{"formula": "ScCrFe2C", "sg": "P4/mmm", "xc": "PBEsol", "single-crystal elastic constant C13 [GPa]": 116.0, "single-crystal elastic constant C33 [GPa]": 426.9, "single-crystal elastic constant C44 [GPa]": 69.75, "Voigt-Reuss-Hill Poisson ratio ν_VRH": 0.306, "polycrystalline P-wave velocity [km s⁻¹]": 7.334, "transverse wave speed c_T in a polycrystalline solid [km s⁻¹]": 3.879}
{"formula": "TlAg2BiCl6", "sg": "R-3", "xc": "HSE06", "computed VBM–CBM gap [eV]": 4.08}
{"formula": "intermetallic Mo4AlSn", "sg": "I422, No. 97", "xc": "PBEsol", "single-crystal elastic constant C33 [GPa]": 301.9, "single-crystal elastic constant C44 [GPa]": 76.47, "Voigt-Reuss-Hill Poisson ratio ν_VRH": 0.394}
{"formula": "Ag2MgSiSeTe3", "sg": "Cm", "xc": "PET-MAD-S 1.6+D3(BJ) (machine-learned potential)", "incompressibility [GPa]": 47}
{"formula": "intermetallic MoCu3Co2", "sg": "P-6m2, No. 187", "xc": "mBEEF", "E_form [eV/atom]": 0.23}
{"formula": "TiS3", "sg": "P21/m", "case": "+4.5% shear strain between [010] and [001]", "xc": "GLLB-SC", "electron effective mass m* [m₀]": 0.76}
{"formula": "intermetallic LiTiRhPb", "sg": "F-43m, No. 216", "xc": "optB88-vdW", "E_form [eV/atom]": -0.33}
{"formula": "Sc2Pd2Pb", "sg": "P4/mbm", "case": "-1.5% biaxial strain in the (110) plane", "xc": "PBEsol", "remark": "doubtful", "N(E) within ~0.2 eV of E_F [states/eV per atom]": 0.472}
{"formula": "Ag3NbS2Se2", "sg": "Cmm2", "xc": "r2SCAN", "remark": "doubtful", "electron effective mass m* [m₀]": 1.26}
{"formula": "intermetallic Pd2CuSn", "sg": "P4/mmm, No. 123", "case": "pressure: 6 GPa", "xc": "rev-vdW-DF2", "remark": "without LO-TO splitting", "highest Γ-point phonon frequency [cm-1]": 219}
{"formula": "ZrPtS4 (zirconium platinum sulfide)", "sg": "P2/m, No. 10", "xc": "TASK", "computed VBM–CBM gap [eV]": 1.25}
{"formula": "AlBSb2", "sg": "R3m", "case": "+0.75% biaxial strain in the (10-10) plane", "xc": "r2SCAN", "computed VBM–CBM gap [eV]": 0.00}
{"formula": "UGa3", "sg": "Pm-3m", "xc": "MACE-MPA-0 (machine-learned potential)", "E_form [eV/atom]": -0.24, "observed": "formation enthalpy -102 kJ/mol, or -0.265 eV/atom (Cu3Au type, 298 K, dynamic differential calorimetry)"}
{"formula": "intermetallic Fe2PdPt6", "sg": "C2/m, No. 12", "xc": "r2SCAN", "magnetic moment per atom [Bohr magnetons per atom]": 0.99}
{"formula": "CaMoS4 (calcium molybdenum sulfide)", "sg": "I41/a, No. 88", "xc": "mBJ", "computed VBM–CBM gap [eV]": 0.99}
{"formula": "HgMn2S2Te", "sg": "Imm2, No. 44", "xc": "PBEsol", "remark": "not the ground state", "lowest optical phonon frequency at Γ (imaginary shown as negative) [cm-1]": 33.85}
{"formula": "Sr4Ni3PdIn4", "sg": "Pm", "case": "+2% biaxial strain in the (010) plane, other dimensions held", "xc": "r2SCAN", "computed VBM–CBM gap [eV]": 0.00}
{"formula": "C2N2SSc8Se3", "sg": "C2/m, No. 12", "case": "(001)-plane biaxial strain: -4.5%", "xc": "r2SCAN", "lattice constant a [Å]": 11.45, "unit-cell parameter b [Å]": 6.614, "unit-cell parameter c [Å]": 7.265, "mass density [g/cm3]": 4.830, "average nearest-neighbor distance [Å]": 2.362, "shortest center-to-vertex distance in the N coordination polyhedron [Å]": 2.263}
{"formula": "AsIrTe", "sg": "Pca21, No. 29", "xc": "mBJ", "computed VBM–CBM gap [eV]": 1.04}
{"formula": "Al4ZrGeS10", "sg": "Amm2", "xc": "LDA", "directionally averaged hole effective mass (harmonic mean) [m₀]": 0.559}
{"formula": "CaNi2AlAs", "sg": "I-4m2", "xc": "AM05", "N(E) within ~0.2 eV of E_F [states/eV per atom]": 0.542}
{"formula": "intermetallic Co2Ag3Cu3", "sg": "Amm2, No. 38", "xc": "SCAN+rVV10", "magnetic moment per atom [Bohr magnetons per atom]": 0.47}
{"formula": "BaNbS3 (barium niobium sulfide)", "sg": "Pm-3m, No. 221", "case": "+1.5% biaxial strain parallel to (001), zero out-of-plane strain", "xc": "PBEsol", "N(E) within ~0.2 eV of E_F [states/eV per atom]": 0.290, "E_strained − E_unstrained [meV per atom]": 6.354, "mean in-plane stress σ_∥ (positive = tensile) [GPa]": 3.026}
{"formula": "BiCa4N2SbZn2", "sg": "P4/mmm, No. 123", "xc": "HSE06", "computed VBM–CBM gap [eV]": 0.00}
{"formula": "hafnium monoxide (HfO)", "sg": "P-62m, No. 189", "xc": "r2SCAN", "computed VBM–CBM gap [eV]": 0.00}
{"formula": "RbRuS2 (rubidium ruthenium sulfide)", "sg": "C2/c, No. 15", "xc": "PBEsol+DMFT", "computed VBM–CBM gap [eV]": 0.00}
{"formula": "Hf2Pt2Co2ZnGa", "sg": "P-4m2", "xc": "r2SCAN", "magnetic moment per atom [Bohr magnetons per atom]": 0.38}
{"formula": "VPd5Si (vanadium palladium silicide)", "sg": "P4/mmm, No. 123", "xc": "PET-OMat-S (machine-learned potential)", "E_form [eV/atom]": -0.45}
{"formula": "HfTi2VO8", "sg": "C222", "case": "+1.6% biaxial strain in the (100) plane", "xc": "r2SCAN", "lattice constant a [Å]": 5.326, "unit-cell parameter b [Å]": 9.855, "unit-cell parameter c [Å]": 5.514, "mass density [g/cm3]": 5.200, "average nearest-neighbor distance [Å]": 1.950, "shortest center-to-vertex distance in the V coordination polyhedron [Å]": 1.918}
{"formula": "Co2Pt6Ni", "sg": "Fmmm", "xc": "r2SCAN", "N(E) within ~0.2 eV of E_F [states/eV per atom]": 0.734, "spin polarization around the Fermi energy [%]": -51.86, "largest atomic spin magnetic moment [Bohr magnetons]": 2.237}
{"formula": "Zn2VSe4 (zinc vanadium selenide)", "sg": "I-4, No. 82", "case": "(001)-plane biaxial strain: +2.4%", "xc": "PBEsol", "volume [Å³ per atom]": 23.6}
{"formula": "PbMgF4 (lead magnesium fluoride)", "sg": "Cmcm, No. 63", "xc": "MS-B86bl", "remark": "doubtful: it includes the strain energy of another functional's geometry", "E_form [eV/atom]": -2.72}